When the point defect Co_Al in tetragonal AlPt3 (P4/mbm, No. 127) (1 out of 8) is calculated with PBEsol, the substitution energy is 3.2 eV. When Na substituting for Ga in Ga2S2Te (I41md) (1 in 16) is calculated with PET-OMat-S+D3(BJ) (machine-learned potential), the substitution energy is 1.0 eV.